Simulation summary

H-covered AlN(0001), neutral Y atom on Al's site, H on three top atoms in four, 1.00 nm² cell | rev-vdW-DF2//r2SCAN+rVV10 (remark: r2SCAN+rVV10 missed its lab check; includes a rearrangement of the surface) | segregation energy from the fifth atomic layer to the top atomic layer (a covered site) (negative if favourable): -2.55 eV | segregation energy from the fifth atomic layer to the top atomic layer (a threefold site) (negative if favourable): -2.53 eV | third-layer segregation energy relative to the fifth layer, negative if favourable: 0.05 eV